DFT results

r2SCAN gives Na6IrO6 [R-3] a m_e* in the ab plane of 7.7 m_e and an electron effective mass along the c axis of 5.8 m_e.
r2SCAN+U+rVV10 gives Cs2MnCl2F2 [I4/mmm] a m_e* in the ab plane of 0.55 m_e and an electron effective mass along the c axis of 0.39 m_e.
r2SCAN+rVV10 gives Pb2HgI4 [R-3m] a m_e* in the ab plane of 0.27 m_e and an electron effective mass along the c axis of 1.1 m_e.
r2SCAN+U gives SrCaMn2O6 [Cmmm] an electron effective mass m_e* along the b direction of 0.34 m_e, an effective mass of electrons along the crystallographic a axis of 0.44 m_e and an electron effective mass along the c axis of 0.69 m_e.
r2SCAN+rVV10 gives CsRbPdSe2 [Imm2] an effective mass of electrons along the crystallographic a axis of 0.58 m_e, an electron effective mass m_e* along the b direction of 0.78 m_e and an electron effective mass along the c axis of 6.4 m_e.
r2SCAN gives lanthanum aluminum oxide [P-1] an effective electron mass at 14° to the [110] direction of 0.76 m_e, an electron effective mass at 14° from the c axis of 1.1 m_e and an effective electron mass at 23° to the [1−10] direction of 1.3 m_e.
r2SCAN+rVV10 gives CsMoO2Cl3 [Imma] an electron effective mass m_e* along the b direction of 1.2 m_e, an effective mass of electrons along the crystallographic a axis of 5.4 m_e and an electron effective mass along the c axis of 29 m_e.
r2SCAN+rVV10 gives C15H13MnN2O4 [P-1] an effective electron mass at 8° to the [1−10] direction of 23 m_e.
r2SCAN+rVV10 predicts that AgCN4H4 [P-1] has an effective mass of conduction electrons along a direction inclined 12° to the reciprocal lattice vector a* of 0.77 m_e, an electron effective mass m_e* (12° off the b-axis) of 1.7 m_e and an electron effective mass in a direction tilted 17 degrees from the perpendicular to the ab plane of 7.7 m_e.
r2SCAN gives RbCu(SeO4)2 [C2/m] an electron effective mass m_e* along the b direction of 1.3 m_e and an effective mass of conduction electrons along a direction inclined 14° to the reciprocal lattice vector a* of 36 m_e.
r2SCAN+rVV10 predicts that Cs4ScNp3S8 [R-3m] has a m_e* in the ab plane of 0.38 m_e and an electron effective mass along the c axis of 0.68 m_e.
r2SCAN+rVV10 gives tin(II) diphosphate [P-1] an effective electron mass at 17° to the [111] direction of 0.62 m_e, an effective mass of conduction electrons along a direction inclined 28° to the reciprocal lattice vector a* of 1.2 m_e and an effective electron mass at 14° to the [1−11] direction of 1.5 m_e.